First-principles data

the Bethe-Salpeter equation for an X-ray absorption spectrum (on r2SCAN's bands) predicts that Al3MgNOF12 [#160] has a BSE absorption cross-section at the first O K-edge peak of 10.28 Mb.
r2SCAN meta-GGA gives a (110) slab of Ta2Pb2O7 [#36] a specific surface energy of 0.74 J/m2.
HSE06 hybrid DFT gives NbZr4N7 [#12] a ΔHf of -1.49 eV per atom.
r2SCAN+rVV10 gives Pt4Ge3Sb2Te3 [#146] a shear modulus of elasticity of 74 GPa and a Young modulus of 185 GPa.
r2SCAN+U gives FeNa2O4 [#63] a net magnetization of 0.00 Bohr magnetons per atom.
Meep, on r2SCAN with the gap of HSE06 predicts that Zn8Mg19N18 [#139] has a wire-grid polarizer extinction ratio at 193 nm of 58.5 dB and a TM transmittance of the wire-grid polarizer at 193 nm of 28 %.
r2SCAN meta-GGA predicts that Pd4Li5As [#83] has a cell volume per atom of 13.8 Å3/atom.
r2SCAN meta-GGA predicts that Pd4W5Se [#123] has a crystal density of 15.13 g/cm³, a signed distance to the hull of all other phases (positive above) of 181 meV per atom, a cohesion energy of 5.84 eV per atom and a DOS at the Fermi level of 0.52 per eV per atom.